DFT results

* PbFe2Cl8 (C2/m): r2SCAN+U+rVV10 energy above hull 64 meV/atom, density 3.25 g/cm³, formation energy with spin-orbit coupling -1.052 eV/atom
* Cs2O12PtU3 (No. 166): r2SCAN shifted to the HSE06 gap onset of direct absorption at 1 per μm 3.41 eV, calculated onset above band gap 0.44 eV, onset of direct absorption at 10 per μm 3.63 eV, direct absorption at 589 nm 0.00 per μm, efficiency of an ideal solar cell 0.5 μm thick by direct absorption 1.9 %